Simulation summary

r2SCAN ΔSCF run on low-density amorphous structure of InGaZnO4 at 4.75 grams per cubic centimetre, In atom (with a share of the trapped electrons; neighbours O at 2.08, 2.19 and 2.24 Å; nearest metal Zn at 2.59 Å; 1.79 Å from the defect) at an O vacancy (charge 0; the missing O was bonded to 2 In and 1 Zn; nearest metals In at 1.8 Å, Zn at 2.2 Å, In at 2.5 Å, Ga at 3.3 Å and In at 3.6 Å) (remark: not checked against measurements; a learned potential made the glass; includes a lasting rearrangement of the glass) finished: In 3d binding energy relative to the average for indium in the defect-free film = -0.14 eV